## ordered CsLaS0.5Se1.5 (space group P3m1, trigonal)
HSE06 hybrid DFT results
calculated widest gap near the Fermi level: 3.001 eV
calculated gap between filled and empty levels: 3.001 eV

## Al8 Ir1 Rh2 (space group P1, triclinic), neutral N at an interstitial site (N(i)), 33-atom supercell
mBEEF results
density of states within about 0.4 eV of the Fermi level: 0.290 states/eV per atom

## Ba3ScSn2O9 (space group P-3m1), Ge substituting for Sn, 1 in 6
r2SCAN meta-GGA results
substitution energy: 0.35 eV

## Sc7 Si2 Te2 (space group Imm2, orthorhombic), substitutional Br impurity at the Te site (Br(Te)) (7-fold site), 1 out of 6
HSE06 hybrid DFT results
substitution energy: 0.62 eV